Calculated properties

an isolated slab with 6 metal-atom layers built from bulk P21/c Hf0.5Zr0.5O2 in the (-111) orientation (Hf and Zr in alternate planes, bare, doped with 2 Gd for Hf and 1 O vacancy per 44 Å² cell, dopants in the outermost cation layer) was studied in one-shot HSE06 on r2SCAN+rVV10 orbitals and geometries (remark: not checked against measurements), where its solution energy relative to bixbyite Gd2O3 and monoclinic HfO2 equals -0.397 eV per Gd.